Computed values

## Zn2SnGeO6 [R3, rhombohedral], biaxial ε∥ = -1.5%, (0001) plane
rigid-ion Morse (force field) results
strain energy: 5.921 meV atom⁻¹
average of the two in-plane principal stresses (tension taken as positive): -6.284 GPa

## CdZnO2 [P-4m2, tetragonal], ε_biax = +1% in the (100) plane, all other strains zero
PBEsol results
strain energy: 2.268 meV atom⁻¹
average of the two in-plane principal stresses (tension taken as positive): 2.584 GPa

## CdCO [I212121, orthorhombic], biaxial ε∥ = +3%, (001) plane
PBEsol results
strain energy: 1.956 meV atom⁻¹
average of the two in-plane principal stresses (tension taken as positive): 0.721 GPa

## rutile TiO2, biaxial ε∥ = +0.75%, (100) plane
LDA results
strain energy: 1.073 meV atom⁻¹
average of the two in-plane principal stresses (tension taken as positive): 2.361 GPa

## Be2YNbSi2 [P-3m1, trigonal], biaxial ε∥ = -1%, (0001) plane
MACE-MPA-0 (machine-learned potential) results
strain energy: 2.688 meV atom⁻¹
average of the two in-plane principal stresses (tension taken as positive): -2.926 GPa

## NbAsI [Cm, monoclinic], under uniaxial strain of -4.5% in the [100] direction, other dimensions fixed
PET-OMat-S (machine-learned potential) results
strain energy: 13.33 meV atom⁻¹
applied uniaxial stress (σ > 0 for tension): -3.508 GPa

## beta-LiPb, -2.4% [110] uniaxial strain
PET-MAD-S 1.6 (machine-learned potential) results
strain energy: 1.209 meV atom⁻¹
applied uniaxial stress (σ > 0 for tension): -0.724 GPa

## SnGeSi2O8 [Pm, monoclinic], ε_biax = +2% in the (001) plane, all other strains zero
rigid-ion Morse (force field) results
strain energy: 13.88 meV atom⁻¹
average of the two in-plane principal stresses (tension taken as positive): 11.19 GPa

## hexagonal Gd2O3 [P-3m1], -1% biaxial strain in the (0001) plane
LDA (VWN) results
remark: doubtful: it includes the strain energy of another functional's geometry
strain energy: -2.110 meV atom⁻¹

## InAl2GaPAs3 [Pm, monoclinic], biaxial ε∥ = +1.5%, (001) plane
PET-OMAD-S+D3(BJ) (machine-learned potential) results
strain energy: 4.356 meV atom⁻¹
average of the two in-plane principal stresses (tension taken as positive): 2.026 GPa

## Sn4Se5S3 [Cm], -2% biaxial strain in the (010) plane
PBEsol results
strain energy: 5.261 meV atom⁻¹
average of the two in-plane principal stresses (tension taken as positive): -1.673 GPa

## MoW3S6Se2 [Cm, monoclinic], -0.8% [001] uniaxial strain
PET-OMAD-S+D3(BJ) (machine-learned potential) results
strain energy: 0.802 meV atom⁻¹
applied uniaxial stress (σ > 0 for tension): -1.855 GPa

## Sc3InN4 [C2/m], +0.75% biaxial strain in the (001) plane
PET-OMat-S (machine-learned potential) results
strain energy: 1.466 meV atom⁻¹
average of the two in-plane principal stresses (tension taken as positive): 2.622 GPa

## MnFe2 [C2/m, monoclinic], -0.75% [100] uniaxial strain
MACE-MPA-0 (machine-learned potential) results
remark: doubtful
strain energy: 0.378 meV atom⁻¹
applied uniaxial stress (σ > 0 for tension): -1.544 GPa

## CdHg4S5 [I-4m2, tetragonal], +3% [110] uniaxial strain
Stillinger-Weber (force field) results
strain energy: 3.996 meV atom⁻¹
applied uniaxial stress (σ > 0 for tension): 1.737 GPa

## TaWSe4 [C2/m, monoclinic], biaxial ε∥ = +3%, (100) plane
optB88-vdW results
strain energy: 23.68 meV atom⁻¹
average of the two in-plane principal stresses (tension taken as positive): 5.527 GPa

## NiAl7 [P-6m2, hexagonal], biaxial ε∥ = +0.75%, (0001) plane
PET-OMat-S (machine-learned potential) results
strain energy: 0.770 meV atom⁻¹
average of the two in-plane principal stresses (tension taken as positive): 1.032 GPa

## Ba2ZnBiSb [Ima2, orthorhombic], biaxial ε∥ = -1.2%, (100) plane
LDA results
strain energy: 3.092 meV atom⁻¹
average of the two in-plane principal stresses (tension taken as positive): -1.252 GPa

## InGa2N3 [P3m1, trigonal], +1.2% [1-100] uniaxial strain
GFN1-xTB (tight binding) results
strain energy: 0.763 meV atom⁻¹
applied uniaxial stress (σ > 0 for tension): 1.394 GPa

## Ti2Ta2Co5Ni [P4mm, tetragonal], -2% [001] uniaxial strain
PET-OMat-S (machine-learned potential) results
strain energy: 3.243 meV atom⁻¹
applied uniaxial stress (σ > 0 for tension): -3.809 GPa

## CdGeAs2 [Aem2, orthorhombic], biaxial ε∥ = -0.8%, (100) plane
PBEsol results
strain energy: 1.176 meV atom⁻¹
average of the two in-plane principal stresses (tension taken as positive): -0.885 GPa

## hexagonal GaN, biaxial ε∥ = +2%, (0001) plane
Tersoff (force field) results
strain energy: 11.64 meV atom⁻¹
average of the two in-plane principal stresses (tension taken as positive): 8.012 GPa

## TaWMo2Si8 [Pmmm, orthorhombic], biaxial ε∥ = +0.75%, (100) plane
PET-OMat-S (machine-learned potential) results
strain energy: 1.883 meV atom⁻¹
average of the two in-plane principal stresses (tension taken as positive): 2.885 GPa

## HfZr2SnS8 [C2/m, monoclinic], biaxial ε∥ = +3%, (001) plane
PBE results
strain energy: 10.90 meV atom⁻¹
average of the two in-plane principal stresses (tension taken as positive): 2.528 GPa

## ZrSi3O8 [P-4m2], -3% biaxial strain in the (001) plane
PET-OMAD-S+D3(BJ) (machine-learned potential) results
strain energy: 10.93 meV atom⁻¹
average of the two in-plane principal stresses (tension taken as positive): -2.972 GPa

## HfSiC2 [P63mc, hexagonal], biaxial ε∥ = +1.6%, (0001) plane
PBEsol results
remark: doubtful
strain energy: 5.386 meV atom⁻¹

## AlGa3P4 [P-43m, cubic], ε_biax = +2.4% in the (001) plane, all other strains zero
GFN1-xTB (tight binding) results
strain energy: 11.74 meV atom⁻¹
average of the two in-plane principal stresses (tension taken as positive): 3.347 GPa

## 6H-ZnS [P63mc], +1.6% biaxial strain in the (0001) plane, other dimensions held
Stillinger-Weber (force field) results
strain energy: 4.858 meV atom⁻¹
average of the two in-plane principal stresses (tension taken as positive): 2.385 GPa

## HfTiV2O8 [Cmm2], +1.2% uniaxial strain along [100]
MACE-MPA-0 (machine-learned potential) results
strain energy: 1.217 meV atom⁻¹
applied uniaxial stress (σ > 0 for tension): 2.954 GPa

## AgInSe2 [P4/nmm, tetragonal], biaxial ε∥ = +3%, (001) plane
PET-OMAD-S (machine-learned potential) results
strain energy: 11.90 meV atom⁻¹
average of the two in-plane principal stresses (tension taken as positive): 2.783 GPa

## Fe2PtNi5 [Pmmm], -2.4% biaxial strain in the (100) plane
PBEsol results
remark: doubtful
strain energy: 13.72 meV atom⁻¹

## Li2TaNbO6 [R3, rhombohedral], biaxial ε∥ = +1.5%, (10-10) plane
MACE-MPA-0 (machine-learned potential) results
strain energy: 2.142 meV atom⁻¹
average of the two in-plane principal stresses (tension taken as positive): 1.857 GPa